Calculated properties

m-hafnium oxide, complex formed by an Al-on-Hf substitution and F in an interstitial position, charge -1, spin 1/2, about C1 symmetry, nucleus: Hf with 7 O at 2.08 to 2.28 Å and 1 F at 2.12 Å, 2.19 Å from the atom with the most spin by r²SCAN on HSE06 geometries (remark: this charge is never the stable one; the isotropic part lacks core polarization) => ¹⁷⁷Hf Fermi contact hyperfine interaction -20.5 MHz, axial hyperfine constant b of hafnium-177 with A∥ = a + 2b -0.89 MHz
HfZrO4 (HZO) (space group Pc, monoclinic), Zr vacancy, polar orthorhombic phase, Hf and Zr in alternate (001) planes, charge -1, spin 1/2, about C1 symmetry, nucleus: Hf with 7 O at 2.06 to 2.38 Å, 3.23 Å from the atom with the most spin by r²SCAN on HSE06 geometries (remark: the state is in doubt; the isotropic part lacks core polarization) => ¹⁷⁷Hf Fermi contact hyperfine interaction -6.37 MHz, axial hyperfine constant b of hafnium-177 with A∥ = a + 2b -0.15 MHz